CoCu2SiO5 [#12], temperature: 300 by HSE06 => fraction of the scattering of heat-carrying phonons arising from four-phonon (4ph) processes in an HSE06 Boltzmann transport calculation at 300 K 19.2 %, phonon MFP at 50% of cumulative κL at 300 K from the HSE06 Boltzmann transport equation 33.7 nm
InAgBa2O4 [#127], temperature: 600, bands: hse06, carriers: holes, doping: 19 by perturbation theory (r²SCAN) => high-frequency dielectric constant ε∞ used in the AMSET calculation 4.5
NiCa2TeO6 [#14] by r²SCAN+U => largest site-resolved magnetic moment 1.71 μ_B, Js 0.00 T, min(E_non-FM) − EFM -5 meV per magnetic atom
CdHgSeS [#160] by HSE06 => calculated E_gap 0.69 eV